cubic scandium trialuminide in Pm-3m, cubic, Br at an interstitial site (Br_{i}), kick-out configuration with Br on the Al site, in equilibrium with 1 bar Br2, provided no compound precipitates | RPBE on rescaled r2SCAN geometries (remark: not checked against measurements) | log10 of the solubility in Br atoms per host atom (100 °C): -61.0 | log10 of the solubility in Br atoms per host atom (400 °C): -35.5 | log10 of the solubility in Br atoms per host atom (800 °C): -23.6
gaseous ZnCl2, name: zinc dichloride | binary-encounter-Bethe (BEB) theory on G0W0 levels//ωB97X-D3(BJ) (remark: not checked against measurements) | total electron-impact ionization cross section at 100 eV: 9.18 Å² | total electron-impact ionization cross section at 200 eV: 7.54 Å² | total electron-impact ionization cross section at 500 eV: 4.70 Å² | total electron-impact ionization cross section at 1000 eV: 2.97 Å²
Al(acac) adsorbed on Al/Ru-terminated RuAl(110), acac: acetylacetonate | optB88-vdW//rev-vdW-DF2 (remark: the same calculation in rev-vdW-DF2 missed its lab check) | formation energy (against Al(s), CH4(g), H2O(g) and H2(g)): 1.75 eV
gaseous LaCl2(NHtBu)⁺, doublet, rearranged, cation of: (tert-butylamido)dichlorolanthanum | ωB97X-D3(BJ) | shortest La-Cl distance: 2.542 Å | La-N distance: 2.576 Å